{"compound": "BaMg4Pd", "space_group": "Pmma", "system": "neutral point defect Mg_Pd, 24-atom supercell, referenced to the pure elements", "method": "r²SCAN+SOC", "remark": "doubtful: it includes the strain energy of another functional's geometry", "formation energy [eV]": 2.19}
{"compound": "Zr6C3O2", "space_group": "C2/m", "system": "neutral point defect V_Zr (site 2 of 2), periodic cell with 33 atoms", "method": "DFT-PBEsol", "density of states within about 0.4 eV of the Fermi energy [states/eV per atom]": 0.292}
{"compound": "TiMo3", "space_group": "Fm-3m", "system": "(110) surface plane, 8.8 Å thick film", "method": "DFT-HSE06", "density of states within about 0.2 eV of the Fermi energy [states/eV per atom]": 0.713}
{"compound": "ZnIn3AsTe4", "space_group": "P1", "system": "Cu substituting for Zn, 1 in 4", "method": "r²SCAN+D3(BJ)-ATM+SOC", "remark": "doubtful: it includes the strain energy of another functional's geometry", "substitution energy [eV]": 1.22}